| Crystal | Space group | Method | Direction-averaged hole mass mh (harmonic mean) [m0] |
|---|---|---|---|
| Al₄As₃Sb | Cm | DFT (PBEsol) | 0.222 |